Compound	Symmetry	Functional	Remark	Formation energy [eV/atom]
Al3 Ru1	No. 223	DFT-HSE06	doubtful: it includes the strain energy of another functional's geometry	-0.5
Ti2V2Ru	R-3m	SCAN+rVV10	-	-0.3
Co4Mn3NiB4	Amm2	DFT-PBEsol	-	-0.3
Al2 Au1 Ti3	No. 123	MACE-MPA-0 (machine-learned potential)	-	-0.4